formula	symmetry	system	functional	remark	ΔEf [eV]
VAl2Cl8	C2/c	neutral V interstitial, 44-atom cell, from the pure elements	r2SCAN+rVV10	doubtful: it includes the strain energy of another functional's geometry	3.70
Cd5Zn2STe6	P1	neutral S interstitial, 28-atom cell, from the pure elements	HSE06 hybrid DFT	doubtful: it includes the strain energy of another functional's geometry	1.07
ordered Mg2.5Zn0.5In	C2/m	Vac_{Zn}^0 defect, 32-atom cell, from the pure elements	DFT-LDA	doubtful: it includes the strain energy of another functional's geometry	0.81
MoNiCu	P-6m2	Mo_{Ni}^0 defect, 36-atom cell, from the pure elements	DFT-LDA	doubtful: it includes the strain energy of another functional's geometry	1.58
Sc6Al2N	Fm-3m	H_{i}^0 defect, 36-atom cell, from the pure elements	DFT (PBEsol)	-	-0.87
IrRhIn2	P4/mmm	neutral Rh-on-In antisite, 32-atom cell, from the pure elements	r2SCAN meta-GGA	-	1.47
GaBAs2	I-42d	neutral As vacancy, 64-atom cell, from the pure elements	DFT (PBEsol)	-	3.43
Zn3Al2S5Se	R3	Al_{Zn}^0 defect, 33-atom cell, from the pure elements	AM05	doubtful: it includes the strain energy of another functional's geometry	1.25